Calculated properties

| formula | symmetry | theory | remark | result |
|---|---|---|---|---|
| orthorhombic ordered In$_{0.5}$Ga$_{0.5}$As$_{0.75}$Sb$_{0.25}$ | Amm2, no. 38 | DFT (LDA) | - | shear modulus (VRH average) 31.27 GPa; Young's modulus (Voigt–Reuss–Hill average) 80.15 GPa; isotropic Poisson ratio (VRH) 0.281; Vickers hardness (empirical model) 4.722 GPa; isotropic aggregate V$_P$ 4.256 km/s; transverse elastic wave velocity in the polycrystal 2.347 km/s |
| monoclinic GaScO$_3$ | C2/m, no. 12 | SevenNet-l3i5 (machine-learned potential) | - | shear modulus (VRH average) 63.47 GPa; Young's modulus (Voigt–Reuss–Hill average) 166.1 GPa; highest zone-center phonon frequency of the computed cell 692.1 1/cm; isotropic Poisson ratio (VRH) 0.308; isotropic aggregate V$_P$ 7.178 km/s; transverse elastic wave velocity in the polycrystal 3.779 km/s |
| monoclinic ordered Ga$_{0.6}$Al$_{0.4}$P$_{0.2}$As$_{0.8}$ | Cm, no. 8 | PET-OMat-S (machine-learned potential) | - | shear modulus (VRH average) 40.66 GPa; Young's modulus (Voigt–Reuss–Hill average) 101.0 GPa; isotropic Poisson ratio (VRH) 0.242; Vickers hardness (empirical model) 6.140 GPa; isotropic aggregate V$_P$ 5.293 km/s; transverse elastic wave velocity in the polycrystal 3.086 km/s |
| Si3GeSn2 | Imm2 | MACE-MPA-0 (machine-learned potential) | - | shear modulus (VRH average) 24.90 GPa; Young's modulus (Voigt–Reuss–Hill average) 66.15 GPa; isotropic Poisson ratio (VRH) 0.328; Vickers hardness (empirical model) 3.761 GPa; isotropic aggregate V$_P$ 4.752 km/s; transverse elastic wave velocity in the polycrystal 2.403 km/s |
| monoclinic Mg$_3$In$_2$SiO$_8$ | Cm, no. 8 | SevenNet-0 (machine-learned potential) | - | shear modulus (VRH average) 54.42 GPa; Young's modulus (Voigt–Reuss–Hill average) 144.0 GPa; highest zone-center phonon frequency of the computed cell 854.8 1/cm; isotropic Poisson ratio (VRH) 0.323; isotropic aggregate V$_P$ 6.711 km/s; transverse elastic wave velocity in the polycrystal 3.432 km/s |
| monoclinic ordered Mg$_{0.5}$Cd$_{0.25}$Zn$_{0.25}$O | Cm, no. 8 | MACE-MPA-0 (machine-learned potential) | - | shear modulus (VRH average) 32.84 GPa; Young's modulus (Voigt–Reuss–Hill average) 88.99 GPa; isotropic Poisson ratio (VRH) 0.355; isotropic aggregate V$_P$ 5.685 km/s; transverse elastic wave velocity in the polycrystal 2.695 km/s; θ$_D$ from the mean sound velocity 380.7 K |
| InAlGaN3 | Cc | SevenNet-0 (machine-learned potential) | - | shear modulus (VRH average) 82.75 GPa; Young's modulus (Voigt–Reuss–Hill average) 213.0 GPa; highest zone-center phonon frequency of the computed cell 670.7 1/cm; energy of mixing ΔE$_{mix}$ (reference states: InAl$_2$N$_3$ and InGa$_2$N$_3$, both in space group Cmc21) -4.163 meV per atom; isotropic Poisson ratio (VRH) 0.287; Vickers hardness (empirical model) 12.49 GPa |
| cubic ordered Sc$_{0.75}$In$_{0.25}$N | Pm$\bar{3}$m, no. 221 | PET-MAD-S 1.6 (machine-learned potential) | - | shear modulus (VRH average) 144.0 GPa; Young's modulus (Voigt–Reuss–Hill average) 347.4 GPa; energy of mixing ΔE$_{mix}$ (reference states: InN and ScN, both in space group Fm$\bar{3}$m) 31.32 meV per atom; isotropic Poisson ratio (VRH) 0.206; isotropic aggregate V$_P$ 8.453 km/s; transverse elastic wave velocity in the polycrystal 5.144 km/s |
| orthorhombic Sr$_2$HgBi$_2$ | Ibam, no. 72 | MACE-MPA-0 (machine-learned potential) | - | shear modulus (VRH average) 8.89 GPa; Young's modulus (Voigt–Reuss–Hill average) 24.38 GPa; highest zone-center phonon frequency of the computed cell 124.3 1/cm; isotropic Poisson ratio (VRH) 0.370; isotropic aggregate V$_P$ 2.455 km/s; transverse elastic wave velocity in the polycrystal 1.113 km/s |
| tetragonal Ti$_3$WCu$_4$ | I4mm, no. 107 | EAM (force field) | - | shear modulus (VRH average) 47.28 GPa; Young's modulus (Voigt–Reuss–Hill average) 126.5 GPa; highest zone-center phonon frequency of the computed cell 284.8 1/cm |
| monoclinic Mo$_4$W$_2$CoIr | Pm, no. 6 | PET-OMat-S (machine-learned potential) | - | shear modulus (VRH average) 99.24 GPa; Young's modulus (Voigt–Reuss–Hill average) 264.7 GPa; highest zone-center phonon frequency of the computed cell 279.7 1/cm; energy of mixing ΔE$_{mix}$ (reference states: Mo$_6$CoIr and W$_6$CoIr, both in space group Pm$\bar{3}$) -4.590 meV per atom |
| rhombohedral ordered Cd$_{0.4}$Zn$_{0.6}$S$_{0.6}$Te$_{0.4}$ | R3m, no. 160 | PET-OMat-S (machine-learned potential) | - | shear modulus (VRH average) 19.52 GPa; Young's modulus (Voigt–Reuss–Hill average) 51.54 GPa; stiffness matrix element C11 69.64 GPa; stiffness matrix element C12 34.74 GPa; stiffness matrix element C13 32.18 GPa; stiffness matrix element C33 95.72 GPa |
| rhombohedral ordered In$_{0.8}$Ga$_{0.2}$As$_{0.4}$Sb$_{0.6}$ | R3m, no. 160 | DFT-PBE | doubtful | shear modulus (VRH average) 19.38 GPa; Young's modulus (Voigt–Reuss–Hill average) 50.23 GPa; stiffness matrix element C11 67.32 GPa; stiffness matrix element C12 30.73 GPa; stiffness matrix element C13 22.88 GPa; stiffness matrix element C33 81.10 GPa |
| In5PAs2Sb2 | R3m | PET-MAD-S 1.6 (machine-learned potential) | - | shear modulus (VRH average) 23.37 GPa; Young's modulus (Voigt–Reuss–Hill average) 60.82 GPa; stiffness matrix element C11 86.05 GPa; stiffness matrix element C12 34.68 GPa; stiffness matrix element C13 30.52 GPa; stiffness matrix element C33 96.02 GPa |
| ZnIn2Se4 | I-4 | DFT (LDA) | - | shear modulus (VRH average) 20.85 GPa; Young's modulus (Voigt–Reuss–Hill average) 53.13 GPa; stiffness matrix element C11 55.82 GPa; stiffness matrix element C12 33.10 GPa; stiffness matrix element C13 29.69 GPa; stiffness matrix element C33 55.83 GPa |
| L12 AgAu$_3$ | Pm$\bar{3}$m, no. 221 | PET-OMAD-S (machine-learned potential) | - | shear modulus (VRH average) 28.39 GPa; Young's modulus (Voigt–Reuss–Hill average) 79.97 GPa; ΔE$_{mix}$ vs. Fm$\bar{3}$m Au and Fm$\bar{3}$m Ag -42.84 meV per atom |